DFT results

Task: estimate the DFT-r2SCAN result for hexagonal SrAl6Zn4 (P-6m2).
Answer: crystal density 4.328 g cm⁻³, average nearest-neighbor distance 2.664 Å, a-axis lattice constant 7.378 Å, c-axis lattice parameter 4.159 Å and average first-shell bond length around the Al site 2.891 Å

Task: estimate the DFT-r2SCAN result for monoclinic ScCrMo4 (C2/m).
Answer: crystal density 8.523 g cm⁻³, average nearest-neighbor distance 2.674 Å, a-axis lattice constant 9.929 Å, b 3.146 Å, c-axis lattice parameter 6.330 Å and angle between the a and c axes of the conventional cell 108.6 deg

Q: What does DFT-r2SCAN give for tetragonal Ge2SnSiP4 (I-4)?
A: The crystal density is 4.120 g cm⁻³, the average nearest-neighbor distance is 2.370 Å, the a-axis lattice constant is 6.250 Å, the c-axis lattice parameter is 8.586 Å and the average distance from the Ge site to its 4 nearest neighbors is 2.450 Å.

Task: estimate the DFT-HSE06 result for orthorhombic Cs2SiF2Br2Cl2 (Fmmm).
Answer: crystal density 3.294 g cm⁻³, average nearest-neighbor distance 2.401 Å and c-axis lattice parameter 10.79 Å

Q: What does DFT-r2SCAN give for monoclinic Hf2MnSe4 (C2/m)?
A: The crystal density is 7.928 g cm⁻³, the average nearest-neighbor distance is 2.662 Å, the a-axis lattice constant is 14.17 Å, the b is 3.731 Å, the c-axis lattice parameter is 6.471 Å and the angle between the a and c axes of the conventional cell is 117.0 deg.

Task: estimate the DFT-r2SCAN result for orthorhombic In3B2SbAs4 (Imm2).
Answer: crystal density 5.669 g cm⁻³, average nearest-neighbor distance 2.388 Å, a-axis lattice constant 3.890 Å, b 3.973 Å, c-axis lattice parameter 29.85 Å and average distance from the Sb site to its 2 nearest neighbors 2.346 Å

Task: estimate the r2SCAN+D3(BJ) result for monoclinic TiTa2NbS8 (P2/m).
Answer: crystal density 5.449 g cm⁻³, average nearest-neighbor distance 2.448 Å, a-axis lattice constant 5.847 Å, b 3.374 Å, c-axis lattice parameter 11.73 Å and angle between the a and c axes of the conventional cell 90.06 deg

Q: What does DFT-PBEsol give for orthorhombic MnFe3CoNi (Amm2)?
A: The crystal density is 8.680 g cm⁻³, the average nearest-neighbor distance is 2.399 Å, the a-axis lattice constant is 2.842 Å, the b is 3.923 Å, the c-axis lattice parameter is 11.67 Å and the average distance from the Co site to its 12 nearest neighbors is 2.525 Å.

Task: estimate the r2SCAN+D3(BJ) result for monoclinic orthophosphoric acid (H3PO4) (Cm).
Answer: crystal density 2.334 g cm⁻³, average nearest-neighbor distance 1.108 Å, a-axis lattice constant 5.689 Å, b 6.225 Å, c-axis lattice parameter 4.495 Å and angle between the a and c axes of the conventional cell 118.9 deg
Measurements on H3PO4 (monoclinic, P21/c) find a density of 2 g/cm³ (single crystal, 298 K, X-ray lattice constants).

Task: estimate the DFT-PBEsol result for double perovskite Cs2NaBiBr6.
Answer: crystal density 4.419 g cm⁻³, average nearest-neighbor distance 3.069 Å, a-axis lattice constant 11.37 Å and average distance from the Bi site to its 6 nearest neighbors 2.828 Å

Task: estimate the DFT-PBEsol result for tetragonal MnPd2In (I4/mmm).
Answer: crystal density 10.23 g cm⁻³, average nearest-neighbor distance 2.763 Å, a-axis lattice constant 4.084 Å, c-axis lattice parameter 7.449 Å and average distance from the In site to its 12 nearest neighbors 2.805 Å

Q: What does DFT-HSE06 give for PbAl2HfO6 (Amm2)?
A: The crystal density is 7.990 g cm⁻³, the average nearest-neighbor distance is 1.902 Å, the a-axis lattice constant is 3.371 Å, the b is 7.397 Å, the c-axis lattice parameter is 8.929 Å and the average distance from the Hf site to its 8 nearest neighbors is 2.240 Å.